First-principles data

We ran r²SCAN on C15 Fe₂Ti and found that its interband ε2 at 3 eV is 17 and its interband ε2 at 5 eV is 7.6.
When Pd₂ZrSc [P4/mmm] is calculated with r²SCAN, the interband ε2 at 0.5 eV is 47, the interband ε2 at 0.75 eV is 29, the interband ε2 at 1 eV is 27, the interband ε2 at 1.25 eV is 22, the interband ε2 at 1.5 eV is 16 and the interband ε2 at 2 eV is 6.9.
When Ta2Nb8Rh [C2/m] is calculated with r²SCAN, the interband ε2 at 0.5 eV is 138, the interband ε2 at 0.75 eV is 69, the interband ε2 at 1 eV is 54, the interband ε2 at 1.25 eV is 41, the interband ε2 at 1.5 eV is 35 and the interband ε2 at 2 eV is 23.
We ran r²SCAN on CaNi2H6 [P6/mmm] and found that its interband ε2 at 0.5 eV is 5.4, its interband ε2 at 0.75 eV is 9.0, its interband ε2 at 1 eV is 9.7, its interband ε2 at 1.25 eV is 7.5, its interband ε2 at 1.5 eV is 6.1 and its interband ε2 at 2 eV is 4.2.
When Ga₃Ca₇N₂ [Cmmm] is calculated with r²SCAN, the interband ε2 at 3 eV is 12 and the interband ε2 at 5 eV is 4.9.
We ran r2SCAN+rVV10 on Au₂Sb₃ [R-3m] and found that its interband ε2 at 0.5 eV is 144, its interband ε2 at 0.75 eV is 80, its interband ε2 at 1 eV is 58, its interband ε2 at 1.25 eV is 47, its interband ε2 at 1.5 eV is 43 and its interband ε2 at 2 eV is 21.
When Au₃NiLa₃ [Imm2] is calculated with r²SCAN, the interband ε2 at 0.5 eV is 64, the interband ε2 at 0.75 eV is 58, the interband ε2 at 1 eV is 39, the interband ε2 at 1.25 eV is 27, the interband ε2 at 1.5 eV is 20 and the interband ε2 at 2 eV is 14.
When Ta4CoP [I422] is calculated with r²SCAN, the interband ε2 at 0.5 eV is 56, the interband ε2 at 0.75 eV is 52, the interband ε2 at 1 eV is 55, the interband ε2 at 1.25 eV is 35, the interband ε2 at 1.5 eV is 33 and the interband ε2 at 2 eV is 23.
When Zr₄GeAs [P4/mcc] is calculated with r²SCAN, the interband ε2 at 3 eV is 14 and the interband ε2 at 5 eV is 11.
We ran r²SCAN on AuCuCa₄ [C2/c] and found that its interband ε2 at 3 eV is 2.5 and its interband ε2 at 5 eV is 3.5.
When Co2NiGa8 [Cmmm] is calculated with r²SCAN, the interband ε2 at 0.5 eV is 84, the interband ε2 at 0.75 eV is 62, the interband ε2 at 1 eV is 38, the interband ε2 at 1.25 eV is 22, the interband ε2 at 1.5 eV is 19 and the interband ε2 at 2 eV is 14.
We ran r²SCAN on AgRhLa₂ [R3m] and found that its interband ε2 at 3 eV is 14 and its interband ε2 at 5 eV is 6.1.